DFT results

Within HSE06@PBE, rhombohedral ZnSiN2 (R3m, no. 160) is found to have a calculated lowest direct bandgap of 2.222 eV.